Computed values

According to HISS, SrHN (#63) has a calculated minimum direct energy gap of 2.995 eV.
At the r2SCAN meta-GGA level, Cu4Ni8NbTa3 (#42) shows a heat of formation of -0.19 eV per atom.
At the HSE06 hybrid DFT level, the (110) surface of BaCuBi (I41md) (8.3 Å film) shows an ionization energy of 3.75 eV.
According to HSE06 hybrid DFT, Al5Sc3Y16O36 (#1) has a calculated E_gap of 5.55 eV.
At the HSE06 hybrid DFT level, a neutral missing phosphorus atom (VP) (site 1 of 2) in YNaP2S6 (#2) (40 atoms per supercell) shows a mean outward relaxation of the nearest neighbours around the defect of -0.392 Å and a largest displacement of a host atom of 1.470 Å.
According to HSE06 hybrid DFT, the (0001) surface of Na3ScBr6 (P-31c) (6.5 Å film) has a CBM depth below vacuum of 2.23 eV.
At the r2SCAN meta-GGA level, a neutral missing yttrium atom (VY) (next to 1 Cu and 6 Pd) in CuPd3Y4 (#25) (32 atoms per supercell) shows a mean outward relaxation of the nearest neighbours around the defect of 0.047 Å and a largest displacement of a host atom of 0.107 Å.
At the DFT (PBEsol) level, the (001) surface of LaIrAl2 (Cmcm) (3.7 Å film) shows an E_surf of 1.57 J/m2.
According to PET-OMAD-S (machine-learned potential), Pt3GeBi5 (#157) has a Voigt–Reuss–Hill shear modulus of 21.23 GPa, an aggregate Young's modulus Y (VRH) of 57.31 GPa, a C11 of 114.9 GPa, a C12 of 47.17 GPa, a C13 of 44.58 GPa and a C33 of 79.68 GPa.
At the DFT (PBEsol) level, a neutral Pt interstitial in TiPt3Si6 (P3m1) (30-atom cell, from the pure elements) shows an E_form of -0.29 eV.
At the PET-OMat-S (machine-learned potential) level, InPdZr6 (#139) shows a Voigt–Reuss–Hill shear modulus of 32.33 GPa, an aggregate Young's modulus Y (VRH) of 87.12 GPa, a C11 of 108.7 GPa, a C12 of 82.68 GPa, a C13 of 88.12 GPa and a C33 of 127.6 GPa.
According to r2SCAN meta-GGA, the (100) facet of ordered GaP0.8Sb0.2 (#82) (thickness t = 4.4 Å) has an E_surf of 1.29 J/m2.